Formula  Space group  System  Theory  Remark  Result
hexagonal AgF  No. 194  (10-10) surface plane, terminated by Ag over 2 F  DFT-r2SCAN  -  surface energy 0.45 J/m2
LaBiCu2O2Se2  P4mm  Zr on La's site  r²SCAN with HSE06 band edges  -  transition level above valence band (+1/0) 1.01 eV; transition level below conduction band (+1/0) 0.00 eV
HfZrN2  R-3m  (10-14) surface, ending in HfZrN2 over HfZrN2  DFT-r2SCAN  -  outer atoms move out from slab middle (N) 0.06 Å; outer atoms move out from slab middle (Zr) -0.12 Å; outer atoms move out from slab middle (Hf) -0.10 Å
orthorhombic Sr7GeN6  No. 60  Ge-site vacancy, in equilibrium with the competing phases the host would decompose into  r²SCAN with HSE06 band edges  -  formation energy with Fermi level in mid gap 3.42 eV
Cu2CdSiTeSe3  Cm  N on Se's site, site 2a at 0.89 0 0.74  r²SCAN with HSE06 band edges  -  transition level above valence band (0/-1) 0.15 eV; transition level below conduction band (0/-1) 1.23 eV
tetragonal Al5Rh4Ru  No. 123  (001) surface plane, terminated by Rh over Al  DFT-r2SCAN  -  work function 4.19 eV
Sr4Hf3SnO12  P-1  N on O's site, site 2i at 0.22 0.28 0.46  DFT-HSE06  -  transition level above valence band (+1/0) 1.43 eV; transition level below conduction band (+1/0) 4.50 eV; transition level above valence band (0/-1) 2.20 eV; transition level below conduction band (0/-1) 3.73 eV
monoclinic ZnCdSe2  No. 8  Se antisite on the Zn site, Wyckoff 2a (0.75, 0, 0.24), at the chemical potential limit that most favors the defect  r²SCAN+rVV10 with HSE06 band edges  further charges may be stable  formation energy with Fermi level at valence band top (charge +2) 1.14 eV; formation energy with Fermi level at valence band top (charge +1) 1.21 eV; formation energy with Fermi level at valence band top (charge 0) 1.74 eV; formation energy with Fermi level at valence band top (charge -1) 3.29 eV; formation energy with Fermi level at valence band top (charge -2) 4.78 eV